First-principles data

Within GGA-PBEsol, BaGe₂Sn₃ (P6/mmm) is found to have an atomic volume of 28 Å³ per atom. Within optB88-vdW, BaPdZn₂ (R3̄m) (under biaxial strain of +1.2% in the (0001) plane) is found to have an atomic volume of 25 Å³ per atom.